Task: estimate the DFT (PBEsol) result for rhombohedral BiFeO3 [No. 161] (applied [1-100]–[0001] shear of +6.75%) (remark: doubtful).
Answer: hole conductivity effective mass (directional harmonic mean) 1.812 m0

Q: What does DFT (r2SCAN) give for rhombohedral AgBC4PN3 [No. 160] (ε_[11-20] = +2.4%, uniaxial) (remark: doubtful)?
A: The hole conductivity effective mass (directional harmonic mean) is 2.226 m0.

Task: estimate the PBEsol+U result for cubic Sr2UCdO6 [No. 225] (remark: doubtful).
Answer: hole conductivity effective mass (directional harmonic mean) 1.134 m0

Q: What does DFT (PBEsol) give for tetragonal AlGeTaO6 [No. 102]?
A: The hole conductivity effective mass (directional harmonic mean) is 1.620 m0, the G_VRH is 129.5 GPa, the Hill Young's modulus E_H is 327.5 GPa, the elastic stiffness coefficient c11 is 313.5 GPa and the elastic stiffness coefficient c12 is 190.2 GPa.

Q: What does rSCAN give for tetragonal LiHg2InSe2S2 [No. 81]?
A: The hole conductivity effective mass (directional harmonic mean) is 0.339 m0.

Task: estimate the DFT (PBEsol) result for KNbO3 [P4mm] (-1% biaxial strain in the (110) plane) (remark: doubtful).
Answer: hole conductivity effective mass (directional harmonic mean) 1.450 m0

Q: What does DFT (r2SCAN) give for rhombohedral Al7P2AsSb4 [No. 160]?
A: The hole conductivity effective mass (directional harmonic mean) is 0.269 m0.

Q: What does N12 give for rhombohedral KInI3 [No. 148]?
A: The hole conductivity effective mass (directional harmonic mean) is 1.001 m0, the G_VRH is 4.24 GPa, the Hill Young's modulus E_H is 11.26 GPa, the elastic stiffness coefficient c11 is 17.27 GPa and the elastic stiffness coefficient c12 is 8.29 GPa.

Q: What does SG4 give for Ba4Bi2S [I4/mmm] (at 4.5 GPa) (remark: doubtful: the gap is so narrow that the bands may be inverted)?
A: The hole conductivity effective mass (directional harmonic mean) is 0.394 m0.

Q: What does DFT (r2SCAN) give for wurtzite ZnSe [P63mc]?
A: The hole conductivity effective mass (directional harmonic mean) is 0.342 m0.
Experiment gives ZnSe (phase not stated) a hole mass of 0.6 m_e (300 K, zincblende and wurtzite not distinguished).

Task: estimate the DFT (r2SCAN) result for trigonal SrNiTeO6 [No. 149].
Answer: hole conductivity effective mass (directional harmonic mean) 3.265 m0, G_VRH 54.64 GPa, Hill Young's modulus E_H 141.0 GPa, elastic stiffness coefficient c11 239.6 GPa and elastic stiffness coefficient c12 98.76 GPa

Q: What does DFT (r2SCAN) give for rhombohedral ordered Cd0.75Hg0.25Se [No. 160]?
A: The hole conductivity effective mass (directional harmonic mean) is 0.136 m0, the G_VRH is 14.83 GPa, the Hill Young's modulus E_H is 40.57 GPa, the elastic stiffness coefficient c11 is 76.22 GPa and the elastic stiffness coefficient c12 is 41.28 GPa.

Q: What does DFT (LDA) give for rhombohedral SrPbSSe [No. 160]?
A: The hole conductivity effective mass (directional harmonic mean) is 0.311 m0, the G_VRH is 32.11 GPa, the Hill Young's modulus E_H is 81.19 GPa, the elastic stiffness coefficient c11 is 96.86 GPa and the elastic stiffness coefficient c12 is 29.65 GPa.

Task: estimate the rev-vdW-DF2 result for orthorhombic Hf4O4TeS3 [No. 25].
Answer: hole conductivity effective mass (directional harmonic mean) 0.464 m0

Q: What does rSCAN give for pyrite-type MgSe2 [No. 205]?
A: The hole conductivity effective mass (directional harmonic mean) is 0.754 m0.

Q: What does DFT (PBEsol) give for monoclinic Mg6S5Te [No. 5] (remark: doubtful)?
A: The hole conductivity effective mass (directional harmonic mean) is 0.999 m0.

Q: What does r2SCAN+D3(BJ) give for triclinic C6H5IN2 [No. 2] (under 4 GPa pressure) (remark: doubtful)?
A: The hole conductivity effective mass (directional harmonic mean) is 3.598 m0.

Task: estimate the MS2 result for trigonal Al3B3P4As2 [No. 156].
Answer: hole conductivity effective mass (directional harmonic mean) 0.376 m0

Task: estimate the DFT (r2SCAN) result for Na5AgAs2S8 [Pm] (+0.75% uniaxial strain along [010]) (remark: doubtful).
Answer: hole conductivity effective mass (directional harmonic mean) 3.043 m0

Task: estimate the DFT (r2SCAN) result for hexagonal ScBiIn2O6 [No. 187].
Answer: hole conductivity effective mass (directional harmonic mean) 1.826 m0

Q: What does DFT (r2SCAN) give for tetragonal Pb2HfTiO6 [No. 123]?
A: The hole conductivity effective mass (directional harmonic mean) is 0.467 m0.

Q: What does DFT (PBEsol) give for tetragonal Li2MnSiSe4 [No. 121] (remark: doubtful)?
A: The hole conductivity effective mass (directional harmonic mean) is 0.705 m0.

Task: estimate the DFT (r2SCAN) result for orthorhombic Ga2Al4AsSb5 [No. 25].
Answer: hole conductivity effective mass (directional harmonic mean) 0.172 m0, G_VRH 34.90 GPa, Hill Young's modulus E_H 87.12 GPa, ν_VRH 0.248 and H_V (empirical estimate) 5.269 GPa

Task: estimate the DFT (r2SCAN) result for rhombohedral CdAlSbSe [No. 160].
Answer: hole conductivity effective mass (directional harmonic mean) 0.209 m0, G_VRH 23.89 GPa, Hill Young's modulus E_H 62.31 GPa, elastic stiffness coefficient c11 89.01 GPa and elastic stiffness coefficient c12 35.26 GPa

Task: estimate the r2SCAN+rVV10+SOC result for rhombohedral SnAt2 [No. 166] (in the PbAt2 lattice).
Answer: hole conductivity effective mass (directional harmonic mean) 0.268 m0

Task: estimate the DFT (r2SCAN) result for orthorhombic GaGdO3 [No. 63].
Answer: hole conductivity effective mass (directional harmonic mean) 1.065 m0 and maximum spin magnetic moment on a single atom 6.758 Bohr magnetons

Task: estimate the DFT (r2SCAN) result for SrBi2TiO6 [R3] (at 6 GPa).
Answer: hole conductivity effective mass (directional harmonic mean) 2.605 m0

Task: estimate the r2SCAN+rVV10 result for triclinic C6H4ClNO2 [No. 2] (under 4.5 GPa pressure).
Answer: hole conductivity effective mass (directional harmonic mean) 2.365 m0

Q: What does TASK give for monoclinic ZnTlGaSe2Te2 [No. 5]?
A: The hole conductivity effective mass (directional harmonic mean) is 0.254 m0.

Task: estimate the r2SCAN+rVV10 result for monoclinic TlNbOBr4 [No. 5] (+0.8% (010) biaxial strain).
Answer: hole conductivity effective mass (directional harmonic mean) 0.597 m0, total energy per atom referenced to zero strain 0.315 meV/atom and average of the two in-plane principal stresses (tension taken as positive) 0.311 GPa

Q: What does hybrid DFT (HSE06) give for tetragonal Li2BaSiO4 [No. 121] (-1% (100) biaxial strain) (remark: doubtful)?
A: The hole conductivity effective mass (directional harmonic mean) is 1.157 m0.

Q: What does rev-vdW-DF2 give for Al6Te2Se3S [P3m1] (+2% biaxial strain in the (0001) plane, other dimensions held)?
A: The hole conductivity effective mass (directional harmonic mean) is 0.405 m0, the total energy per atom referenced to zero strain is 6.576 meV/atom and the average of the two in-plane principal stresses (tension taken as positive) is 1.972 GPa.